Calculated properties

the Ti-Nb compound TiNb [R3̄m, no. 166] was studied in GGA-PBEsol, where its atomic volume equals 17.3 Å³/atom.

Cd₂SeTe [R3̄m, no. 166] (biaxially strained by +1.2% in the (0001) plane) was studied in GGA-PBEsol, where its electronic density of states near the Fermi level (within about 0.2 eV) equals 0.348 states/eV per atom, its average Fermi velocity equals 4.393 10⁵ m/s, its ΔE vs. the undeformed cell equals 1.860 meV atom⁻¹ and its mean in-plane normal stress in the tension-positive convention equals 0.998 GPa.

Within GFN1-xTB (tight binding), a sheet of Mo3ReS8 (+1% biaxial strain in its plane) is found to have an electronic density of states near the Fermi level (within about 0.2 eV) of 0.288 states/eV per atom, a ΔE vs. the undeformed cell of 1.942 meV atom⁻¹ and an average in-plane stress σ2D (+ tensile, − compressive) of 1.009 N/m.

tungsten molybdenum oxide (WMoO₆) [P2₁, no. 4] (ε_[010] = -2.25%, uniaxial) was studied in PET-MAD-S 1.6 (machine-learned potential), where its atomic volume equals 13.6 Å³/atom.